formula	symmetry	case	method	remark	electron effective mass m* [m₀]	experimental value
orthorhombic GeSi2O6	C222	-0.8% biaxial strain in the (010) plane	PBEsol+D3(BJ)	-	0.59	-
trigonal AuAlS2	P-3m1	-	GGA-PBEsol	doubtful: the gap is so narrow that the bands may be inverted	0.32	-
trigonal K3NaS2O8	P-3m1	-1.2% biaxial strain in the (10-10) plane	GGA-PBEsol	-	0.51	-
monoclinic Ge3SiO8	P2/m	-	rSCAN	-	0.30	-
InAlSeTe	P3m1	+1.6% biaxial strain in the (0001) plane, other dimensions held	GLLB-SC	-	0.16	-
CsGeI2Br	P4/mmm	-	GGA-PBEsol	doubtful: the gap is so narrow that the bands may be inverted	0.06	-
W2Mo2Se5Te3	P3m1	-	PBE+D3(BJ)	doubtful: the gap is so narrow that the bands may be inverted	0.66	-
Rb2NaSbCl6	Fm-3m	-	r²SCAN	-	0.59	-
trigonal LaBiAl2O6	P-3m1	-	SCAN	-	0.48	-
trigonal lithium metathioborate	P3m1	+2% uniaxial strain along [0001], other dimensions held	r²SCAN	-	0.39	-
rhombohedral As2SeTe2	R3m	-	PBE+D4	doubtful: the gap is so narrow that the bands may be inverted	0.06	-
tetragonal lithium indium sulfide	I-42d	on the lattice of LiInSe2	GGA-PBEsol	-	0.29	-
cubic scandia	Ia-3	+1.12% shear strain between [001] and [110]	GGA-PBE	-	1.14	-
trigonal Cu2GaAlO4	P-3m1	+2% biaxial strain in the (0001) plane	DFT-LDA	-	0.53	-
monoclinic PbGe3Se2Te2	C2/m	-	GGA-PBEsol	doubtful: the gap is so narrow that the bands may be inverted	0.10	-
Ge3Si3N8	C2	+2% biaxial strain in the (010) plane, other dimensions held	GGA-PBE	-	0.30	-
triclinic InAl2GaAs3Sb	P1	-	GGA-PBEsol	-	0.04	-
rhombohedral yttrium chromite	R3c	-	revPBE	doubtful	1.12	-
PbSn3O4	Cm	-	r2SCAN+rVV10	-	0.32	-
rock-salt lead(II) telluride	Fm-3m	-	GGA-PBEsol	-	0.12	electron mass 0.21 m_e (halite, density-of-states)
HfSn3O8	C222	-	r²SCAN	-	0.34	-
monoclinic Mg3Cd3Zn2S8	C2/m	-	GLLB-SC	doubtful	0.31	-
tetragonal YScInN3	I4mm	-	GGA-PBE	doubtful	0.30	-
SrTiO3	P63/mmc	+3.6% biaxial strain in the (0001) plane	r2SCAN+D3(BJ)	-	0.69	SrTiO3 (Pm-3m): electron mass 1.3 m_e (density-of-states, degenerate n-type, Schottky barrier tunnelling)